First-principles data

According to HSE06, the V$_\text{Br}$ (q = 0) defect (site 1 of 2) in Ag$_2$NaSbBr$_6$ in R3 (30-atom cell) has a theoretical widest gap near the Fermi level of 1.638 eV, a theoretical gap between filled and empty levels of 1.638 eV, a net spin moment of the cell of 1 μB and a largest spin moment on one atom of 0.576 μB. According to r2SCAN, the F$_\text{O}$ defect (4-fold site) in TaGdNaKO$_5$ in P4/nmm (1 in 20) has a substitution energy of 1.01 eV.